First-principles data

DD-PBE0 on HSE06 geometries predicts that substitutional Sc (ScSi) in silicon-I (charge 0, spin 1/2, about Cs symmetry, nucleus: Si with 4 Si at 2.32 to 2.36 Å, 2.32 Å from the atom with the most spin) (remark: sensitive to the k-mesh; rough, as it's sensitive to the k-mesh; the isotropic part lacks core polarization) has a Fermi-contact hyperfine coupling a for silicon-29 of 4.80 MHz and an axial component b of the ²⁹Si hyperfine tensor (A∥ = a + 2b) of -2.69 MHz.